Q: What does HSE06+BSE give for ordered K0.5Na0.5LiSe [P4mm, No. 99]?
A: The median energy of the optical transitions is 5.039 eV.

Q: What does mBJ give for LiSrP [P63/mmc] (on the lattice of LiSrAs)?
A: The median energy of the optical transitions is 4.507 eV.

Q: What does HSE06 hybrid DFT give for 2H-YCuO2 [P63/mmc]?
A: The median energy of the optical transitions is 9.008 eV.

Q: What does mBEEF give for K2TiTeO6 [Fm-3m]?
A: The median energy of the optical transitions is 6.067 eV.